We ran GGA-PBEsol on SrTa₂S₅O in Cm, #8 (+2% [001] uniaxial strain, lateral dimensions fixed) (remark: without LO-TO splitting) and found that its highest phonon wavenumber at q = 0 (without LO–TO splitting) is 549 cm-1.

We ran HLE17 on CsRhSe₂ in P3̄m1, #164 and found that its conduction-band effective mass is 0.51 m₀.

We ran r2SCAN+D3(BJ) on ordered Hf₀.₅Zr₀.₅SeTe in P3̄m1, #164 (+1% biaxial (0001) strain at constant perpendicular cell length) and found that its minimum optical phonon frequency ω_min at the Γ point (imaginary modes negative) is 20.50 cm-1.

When ordered Mg₀.₂Cd₀.₈S in R3m, #160 (-2.4% biaxial strain parallel to (112̄0)) is calculated with GGA-PBEsol, the strain energy per atom is 7.592 meV per atom and the ⟨σ∥⟩ (tension positive) is -2.059 GPa.

When BaSeI in Immm, #71 is calculated with PBEsol+D3 (remark: doubtful), the reciprocal of the direction-averaged inverse hole effective mass is 2.098 m₀.

We ran SevenNet-0 (machine-learned potential) on baria (BaO) in P6₃/mmc, #194 and found that its volume is 25.4 A^3/atom.

We ran HSE on Al₃GaN₂AsSb in Pmm2, #25 and found that its ΔEf is -0.46 eV atom⁻¹.

We ran GGA-PBEsol on Al4S2TeSe3 in P1 and found that its conduction-band effective mass is 0.38 m₀.